Compound & Symmetry & System & Functional & Remark & Result \\
\hline
Al5P3S3 & Pmm2 & - & r2SCAN + SOC & - & intrinsic Seebeck coefficient at 900 K -669 μV/K \\
AgTeSeO6 & C2/c, monoclinic & - & DFT (r2SCAN) & - & N(E_F) including spin-orbit coupling 0.16 per eV per atom \\
V2TiK3O8 & C2/m, monoclinic & - & hybrid DFT (HSE06) & - & largest sphere-integrated Ti moment magnitude 0.64 μ_B \\
V2Ni2SrO8 & R-3, rhombohedral & T = 300 K & r2SCAN+U & - & heat-carrier mean free path (median) 3.0 nm; median lifetime of the phonons responsible for heat conduction 1.4 ps \\
tetragonal tantalum arsenide (001)/tetragonal thulium oxyiodide (001) interface & - & - & r2SCAN+rVV10 & this method failed a lab check: work of separation & work of separation W_sep 0.31 J m-2 \\
Y3ONS2 & C2/m, monoclinic & N antisite on the S site, 4i, frac. coords. 0.22 0 0.15, growth conditions minimizing the defect's E_form & r2SCAN with HSE06 band edges & - & defect formation energy at the valence band maximum (q = 0) 2.76 eV; defect formation energy at the valence band maximum (q = -1) 3.66 eV \\
V2Mg4O9 & P-3c1, trigonal & n-type carriers & HSE06 + SOC & The electrons are so heavy that they may hop rather than move in bands, which the calculation assumes & largest ratio of power factor to scattering time at 300 K 18 ×10¹⁰ W/(m K² s); largest ratio of power factor to scattering time at 600 K 21 ×10¹⁰ W/(m K² s); largest ratio of power factor to scattering time at 900 K 21 ×10¹⁰ W/(m K² s) \\
CoCu3S4 & P-43m, cubic & - & r2SCAN + SOC & - & orbital moment μ_L of Co for spins parallel to the a axis 0.056 μ_B; orbital moment μ_L of S for spins parallel to the a axis 0.005 μ_B \\
HgCaNa2F8 & P2/m, monoclinic & - & r2SCAN shifted to the HSE06 gap & - & refractive index n (λ = 589 nm) 1.39 \\
WNbTa2B4 & Amm2, orthorhombic & - & DFT (r2SCAN) & - & spectral width of the hyperbolic regime 0.00 eV \\
GaMg2SbN4 & Pmn21, orthorhombic & Ga antisite on the Mg site, in equilibrium with the host's decomposition products & r2SCAN with HSE06 band edges & further charges may be stable & defect formation energy E^f for a mid-gap Fermi level -0.06 eV \\
Sn3TiO8 & Immm, orthorhombic & Al atom occupying a Ti lattice site, Δμ at the growth limit of lowest defect ΔH_f & r2SCAN with HSE06 band edges & further charges may be stable & defect formation energy E^f for a mid-gap Fermi level 0.72 eV \\
KLiBiF6 & P-31c & - & DFT (r2SCAN) & - & hull distance 96 meV atom⁻¹; atomization energy per atom 3.72 eV atom⁻¹; theoretical density 4.05 g cm⁻³; formation energy E_f calculated with spin–orbit coupling (SOC) -2.550 eV atom⁻¹ \\
SnZnP14 & Pnma, orthorhombic & - & r2SCAN + SOC & The undoped crystal's own electrons and holes change the coefficient by 10 μV/K or more up to 10¹⁸ per cm³ at 900 K, and the second set's often at heavier doping and lower temperature too. Those values hang on the gap, and on giving electrons and holes the same relaxation time. r2SCAN usually makes a gap too narrow. In the DFT code and without spin-orbit coupling, HSE06 gives these bands a gap of 1.88 eV & undoped Seebeck coefficient at 600 K in the density-of-states scattering model -371 μV/K \\
AuPd7Ge2 & I4/mmm, tetragonal & - & DFT (r2SCAN) & - & zz component of the Au electric-field-gradient tensor in its principal axis system 1.74 ×10²¹ V/m²; gold electric field gradient (EFG) asymmetry parameter 0.00; magnitude of e²qQ/h at the Au site 23.1 MHz; highest ν_NQR(Au) 11.5 MHz \\
In2Ir4EuGe4 & I-42m, tetragonal & - & r2SCAN+U & - & Neel temperature 3.3 K; T_MFA 5.2 K; Weiss constant θ -11 K; width of the magnon spectrum 0.45 meV; maximum magnon velocity v_max 0.24 km s⁻¹ \\
Ta3Ca2Na2O10 & I4/mmm, tetragonal & - & DFT (r2SCAN) & - & 44 component of the elastic stiffness tensor in Voigt notation 27.3 GPa \\
In5Rh & Pmma, orthorhombic & - & DFT (r2SCAN) & - & hull distance 21 meV atom⁻¹ \\
tungsten disilicide (101) (molybdenum disilicide structure) with an antimony(0001) overlayer & - & - & r2SCAN+rVV10 & - & adhesion energy W_ad (capped at twice the metal's surface energy) 0.47 J m-2 \\
Pt2Co & Pnma, orthorhombic & - & DFT (r2SCAN) & - & hull distance 23 meV atom⁻¹; DOS at the Fermi level 0.64 per eV per atom; unrenormalized Sommerfeld coefficient γ_0 4.53 mJ/(mol K²) \\
VFeSe3 & P21, monoclinic & - & r2SCAN+rVV10 & - & m_h* (DOS) 8.0 mₑ; VB effective density of states at 300 K 5.7e+20 cm⁻³; splitting between the top valence band and the next same-spin band 0.00 eV \\
GaPt2Ba2 & C2/c, monoclinic & - & DFT (r2SCAN) & - & zz component of the Pt electric-field-gradient tensor in its principal axis system 33.3 ×10²¹ V/m²; platinum electric field gradient (EFG) asymmetry parameter 0.51 \\
Pt6NiSb & Fmmm, orthorhombic & - & r2SCAN + SOC & - & orbital moment μ_L of Ni for spins parallel to the a axis 0.024 μ_B; Ni orbital magnetic moment (spin quantization axis along b) 0.018 μ_B \\
AuPtRhTi & I-4m2, tetragonal & Mössbauer hyperfine parameters of 197Au & DFT (r2SCAN) & - & ΔE_Q(Au) -1.98 mm/s; zz component of the Au electric-field-gradient tensor in its principal axis system -18.7 ×10²¹ V/m²; gold electric field gradient (EFG) asymmetry parameter 0.00 \\